First-principles data

formula	system	functional	remark	result
low-density a-InGaZnO<sub>4</sub> model with ρ = 5.53 g·cm⁻³	Zn atom (with a share of the trapped electrons; neighbours O at 1.97, 2.17 and 2.19 Å; nearest metal Zn at 2.43 Å; 3.58 Å from the defect) at interstitial H (charge -1; as a hydroxyl; nearest metals Zn at 2.6 Å, In at 2.8 Å, Ga at 2.9 Å, Ga at 2.9 Å and In at 3.1 Å)	DFT-r2SCAN	such values missed their lab check; a learned potential made the glass; it may ionize in a larger cell; metals trap two of the electrons, and in HSE06 such forms are almost never as stable as charge +1	quadrupole coupling C_Q of ⁶⁷Zn -27.2 MHz; field-gradient asymmetry η 0.22
C<sub>2</sub>H<sub>4</sub> on α-cristobalite SiO<sub>2</sub>(101) with 4.9 single silanols per nm²	coverage 0.61 per nm², intact	rev-vdW-DF2//r2SCAN+rVV10	the same calculation in r2SCAN+rVV10 missed its lab check	adsorption energy (negative if bound) -0.30 eV